DFT results

transition-state theory on r²SCAN+rVV10 run on clean Si₀.₅Ge₀.₅(100)-p(2×2) with buckled dimers, (tert-butyl)phosphine adsorbed, 1.22 nm² surface unit cell, gas-phase pressure of 10 Pa (remark: not checked against measurements; one random arrangement of the alloy) finished: log10 of the equilibrium fractional coverage by the intact molecule, ignoring reactions (250 °C) = 0.0
G₀W₀@r²SCAN + r²SCAN relaxation energies run on alpha-Al2O3 (R-3c), Sc on Al's site (remark: less sure for a partly filled d or f shell; the host's gap may be too narrow; a doubtful quasiparticle; not converged with the cell's size; not checked against measurements) finished: transition level above valence band (0/-1) = 8.44 eV
HSE06 on r²SCAN+rVV10 geometries run on free-standing (010) slab of polar orthorhombic (Pca21) Hf₀.₅Zr₀.₅O₂ with 3 cation layers, polar axis: c, ordering: alternate Hf and Zr planes, adsorbates: none (remark: not checked against measurements; it may have no barrier to the lower form; only metastable; the k-mesh can miss a band edge) finished: electron affinity (from the bulk band edge, face with the higher vacuum level) = 2.92 eV, electron affinity (from the bulk band edge, face with the lower vacuum level) = 2.81 eV
harmonic transition-state theory on r²SCAN+rVV10//rev-vdW-DF2 run on the reaction Co(CH3CH(CH2)NC(CH3)NCH(CH3)CH3)* → Co* + CH3CH(CH2)NC(CH3)NCH(CH3)CH3* on Al/Co-terminated CoAl(110) (remark: the same calculation in rev-vdW-DF2 missed its lab check on barriers; the energy of spin polarization is rev-vdW-DF2's; the program warned about an electronic state; may be too high, as its change with spin is borrowed; the barrier may be far too high, as the path may not begin at the reactant's lowest pose; DFT didn't follow the whole path; the slab's lower magnetic state isn't used) finished: log10 of the forward rate constant in s⁻¹ (200 °C) = 4.5, log10 of the forward rate constant in s⁻¹ (300 °C) = 6.0, log10 of the forward rate constant in s⁻¹ (400 °C) = 7.0, log10 of the backward rate constant in s⁻¹ (300 °C, per site at unit coverages) = 2.2